When an O atom (bonded to 1 In and 3 Ga; 3.07 Å from the defect) at interstitial H (charge +1; as a hydroxyl; nearest metals Ga at 2.5 Å, Ga at 2.6 Å, Ga at 2.6 Å, In at 2.8 Å and In at 2.9 Å) in amorphous In-Ga-O with In:Ga = 2:1 is calculated with DFT-r2SCAN (remark: such values missed their lab check; a learned potential made the glass), the quadrupole coupling C_Q of ¹⁷O is 2.43 MHz and the field-gradient asymmetry η is 0.31.
We ran harmonic transition-state theory on RPBE//rev-vdW-DF2 on CH<sub>3</sub>CCH* → CH<sub>3</sub>C* + CH* on Si-terminated Mo<sub>3</sub>Si(110) and found that its log10 of the forward rate constant in s⁻¹ (200 °C) is 1.8, its log10 of the forward rate constant in s⁻¹ (300 °C) is 3.8, its log10 of the forward rate constant in s⁻¹ (400 °C) is 5.3, its log10 of the backward rate constant in s⁻¹ (300 °C, per site at unit coverages) is 7.3 and its log10 of the reaction probability per collision from the gas (300 °C) is -2.1.
We ran HSE06 on r2SCAN geometries on an H on metal at an O vacancy holding two H (charge +2) in amorphous phase of In-Ga-Zn-O with 1:3:6 cation stoichiometry (remark: such values missed their lab check, which had only other elements; a learned potential made the glass; some sites aren't minima in HSE06; some sites include a lasting rearrangement of the glass) and found that its size of the quadrupole coupling C_Q of ²H (mean over 4 sites) is 0.064 MHz, its size of the quadrupole coupling C_Q of ²H (lowest of 4 sites) is 0.039 MHz, its size of the quadrupole coupling C_Q of ²H (highest of 4 sites) is 0.080 MHz and its scatter (1σ) of the size of the quadrupole coupling C_Q of ²H (over 4 sites) is 0.018 MHz.
We ran r2SCAN ΔSCF on HSE06 geometries on an O atom (bonded to 3 Al at 1.75 to 2.05 Å; 2.9 Å from the defect's centre; 5.1 Å into the amorphous Al2O3 from the interface at the Ga face (0001) of GaN) at an O vacancy (charge 0; 3.6 Å into the amorphous Al2O3 from the interface at the Ga face (0001) of GaN) in a stack of GaN(0001)–Al<sub>2</sub>O<sub>3</sub> interface structure (remark: atoms' shifts narrowly missed their lab check; one small model of the interface; the glass has partly ordered) and found that its core-level O 1s binding-energy shift (relative to the mean line inside the amorphous Al2O3 without the defect) is -0.82 eV.
We ran HSE06 on r2SCAN+rVV10 geometries on Sc- and F-doped o-HfO<sub>2</sub> (Pca2₁), Sc on 6.25% of cation sites and F on 3.12% of anion sites (zero stress, one Hf<sub>30</sub>Sc<sub>2</sub>O<sub>62</sub>F<sub>2</sub> special quasirandom structure (SQS)) (remark: not checked against measurements) and found that its calculated band gap (counting any defect levels) is 6.1 eV.
When the reaction HfCl(NH<sub>2</sub>)(g) → Hf(NH<sub>2</sub>)(g) + Cl(g) is calculated with CCSD(T)//ωB97X-D3(BJ) (remark: not checked against measurements; the spin-orbit correction may lower a closed shell slightly too much), the bond dissociation energy at 0 K is 5.23 eV.
When Cl on O's site in amorphous In-Ga oxide (In:Ga = 1:2) (at an O site originally bonded to Ga at 1.86 Å, Ga at 1.87 Å, Ga at 2.06 Å) is calculated with HISS (remark: a learned potential made the glass; not checked against measurements; one site in one model; includes a lasting rearrangement of the glass), the reaction energy of filling the O vacancy (negative if favourable) (from ½Cl2, charge 0 when empty and +1 when filled, Fermi level at the conduction band minimum) is -2.36 eV and the reaction energy of filling the O vacancy (negative if favourable) (from ½Cl2, charge +2 when empty and +1 when filled, Fermi level at the conduction band minimum) is -2.68 eV.
We ran one-shot HSE06 on r2SCAN+rVV10 orbitals and geometries on a free-standing (010) slab of polar orthorhombic (Pca21) HfO<sub>2</sub> with 6 cation layers (polarization along c, H<sub>2</sub>O adsorbed on both sides, 3 per side per 26 Å² surface cell) (remark: the same calculation in r2SCAN+rVV10 missed its lab check) and found that its surface energy (mean of both faces, relative to the crystal and free H2O at 0 K) is -0.3 J/m² and its energy change from the bare film (per H2O taken up, negative if favorable) is -1.241 eV.
When Cl at the Σ9 (221)[1-10] symmetric tilt grain boundary in fcc Rh (substituting for Rh, 2.31 solute atoms per nm²) is calculated with PBEsol + Landauer transport (remark: the same calculation in r2SCAN missed its lab check on pure metals' clean boundaries; may not be converged), the specific resistance added to the clean boundary's is 0.061 fΩ m², the specific resistance is 0.468 fΩ m², the mean electron reflection probability is 51.3 % and the Landauer conductance per area is 1.095 ×10¹⁵ S/m².
We ran PBEsol ΔSCF on r2SCAN+rVV10 geometries on a surface Mo atom (bonded to O, H and 10 Mo; 1.2 Å below the adsorbate-free surface's top heavy atom) beside the adsorbed product of the step MeOH → OMe* + H* (MeOH dissociates at a bond to H) on Mo(110), with half a layer of O in threefold hollows (2×1) (coverage 0.89 per nm²) (remark: the product may have lower forms) and found that its core-level Mo 3d5/2 binding energy (from the Fermi level, calibrated to one measured line) is 228.04 eV and its core-level Mo 3d5/2 binding-energy shift (relative to the substrate's own line) is 0.15 eV.
When a Ti atom (in C4H12N2Ti; bonded to 2 N, and to 3 O of the surface) of the adsorbed product of the step O-H* + O-Ti(NMe2)3* → (O)2Ti(NMe2)2* + HNMe2 (earlier: Ti(NMe2)4 binds at O-H and loses NMe2 as HNMe2) on surface-hydroxylated anatase TiO<sub>2</sub>(001) (4.7 OH_t/nm²) (adsorbed at a surface density of 0.78 × 10¹⁴ per cm²) is calculated with r2SCAN ΔSCF on r2SCAN+rVV10 geometries (remark: its lab check passed, but had no case like this; the real surface's full reconstruction is left out; the product may have lower forms; less sure for a transition metal in a compound), the core-level Ti 2p3/2 binding-energy shift (relative to the substrate's own line) is -1.16 eV, the initial-state part of the Ti 2p3/2 shift (relative to the substrate's own line) is -1.16 eV and the final-state (screening) part of the Ti 2p3/2 shift (relative to the substrate's own line) is 0.00 eV.
When a Ga atom (bonded to 5 O; 3.47 Å from the defect) at an O vacancy (charge 0; the missing O was bonded to 2 In and 2 Zn; nearest metals Zn at 1.5 Å, Zn at 1.9 Å, In at 1.9 Å, In at 2.4 Å and Ga at 3.5 Å) in a-InGaZnO<sub>4</sub> model prepared by cooling at 270 K/ps is calculated with HSE06 on r2SCAN geometries (remark: such values missed their lab check; a learned potential made the glass), the quadrupole coupling C_Q of ⁷¹Ga is 23.5 MHz.